{"formula": "Zr3W2Si3", "sg": "P63/mcm", "case": "W_{Zr}^×, 32-atom host supercell, chemical potentials taken from the elemental phases", "xc": "PET-OMat-S (machine-learned potential)", "defect formation energy [eV]": 1.75}
{"formula": "In6PAs5", "sg": "Cm", "case": "V_{As}^× (site 5 of 5), 36-atom host supercell, chemical potentials taken from the elemental phases", "xc": "DFT (PBEsol)", "defect formation energy [eV]": 2.41}
{"formula": "rock-salt MgO", "case": "V_{Mg}^×, 54-atom supercell, O-rich conditions", "xc": "MACE-MPA-0 (machine-learned potential)", "defect formation energy [eV]": -0.55}
{"formula": "VCoSi", "sg": "F-43m", "case": "Si_{V}^×, 24-atom host supercell, chemical potentials taken from the elemental phases", "xc": "r2SCAN meta-GGA", "remark": "doubtful: it includes the strain energy of another functional's geometry", "defect formation energy [eV]": 1.19}
{"formula": "ordered NbS1.5Se0.5", "sg": "P3m1", "case": "S_{Se}^× (site 1 of 2), 36-atom host supercell, chemical potentials taken from the elemental phases", "xc": "r2SCAN+D3(BJ)", "defect formation energy [eV]": -0.47}
{"formula": "MgZn2O3", "sg": "Pmm2", "case": "V_{O}^× (site 2 of 4), 24-atom host supercell, chemical potentials taken from the elemental phases", "xc": "r2SCAN meta-GGA", "defect formation energy [eV]": 4.63}
{"formula": "ordered Sr0.25Ca0.75Pb3", "sg": "Im-3m", "case": "N_{i}^×, 32-atom host supercell, chemical potentials taken from the elemental phases", "xc": "PBE+D3(BJ)", "remark": "doubtful: it includes the strain energy of another functional's geometry", "defect formation energy [eV]": 3.12}
{"formula": "MnFeNi", "sg": "P3m1", "case": "V_{Ni}^×, 27-atom host supercell, chemical potentials taken from the elemental phases", "xc": "r2SCAN meta-GGA", "remark": "doubtful: it includes the strain energy of another functional's geometry", "defect formation energy [eV]": -0.94}